| Formula | Space group | Case | Method | Remark | Surface energy [J/m²] |
|---|---|---|---|---|---|
| In5P2Sb3(100) slab | Imm2 | 8.9 Å thick | r²SCAN | - | 0.49 |
| Pb2SSe(11-20) slab | R-3m | 4.3 Å thick | GGA-PBE | - | 0.17 |
| Pb3SeTe2(10-10) slab | P-3m1 | 7.8 Å thick | GGA-PBEsol | - | 0.43 |
| CuAuSn(001) slab | I4/mmm | 6.5 Å thick | GGA-PBE | - | 0.55 |
| VTaC2 | P4/mmm | (110) surface, 4.4 Å film | GGA-PBE | - | 1.57 |
| ZnHgTe2(11-20) slab | R3m | 4.5 Å thick | r2SCAN+rVV10 | doubtful: it includes the strain energy of another functional's geometry | 0.26 |
| hcp Ru | P63/mmc | (10-10) surface, 9.3 Å film | GGA-PBEsol | - | 3.42 |
| CuPt-ordered GaAlAs2(11-20) slab | - | 4.0 Å thick | MS2 | doubtful: it includes the strain energy of another functional's geometry | 0.65 |